Calculated properties

Compound; System; Functional; Remark; Isotropic hyperfine constant a_iso of ¹³⁹La [MHz]; Anisotropic ¹³⁹La hyperfine coupling constant b (A∥ = a + 2b) [MHz]
A-type lanthanum oxide; complex of F on the O site and an O monovacancy, charge -1, spin 1, on the O site with 6 La at a mean 2.73 Å and the O site with 4 La at a mean 2.39 Å, about Cs symmetry, nucleus: La with 6 O at 2.38 to 2.85 Å, 3.68 Å from the atom with the most spin; PBEsol on HSE06 geometries; "hardly checked against measurements for such a metal; the orbital term is left out, and may be large; the isotropic part lacks core polarization"; 29.4; 3.74